Simulation summary

formula & symmetry & theory & main peak position of the TDDFT energy-loss function [eV] \\
\hline
UHfZr2N4 & R3m & time-dependent LDA & 41.0 \\
AlBC2 & R-3m & time-dependent LDA & 22.9 \\
LiMoIr6 & P4/mmm & time-dependent r²SCAN & 30.4 \\
elpasolite K2LiAlH6 & - & time-dependent LDA & 13.2 \\
Ra2MgCl6 & Fm-3m & time-dependent LDA & 23.0 \\
Ba2BeCl6 & Fm-3m & time-dependent LDA & 24.5 \\
TlNp2S6 & Immm & time-dependent LDA & 18.7 \\
Li2SiCl6 & P-31m & time-dependent LDA & 22.1 \\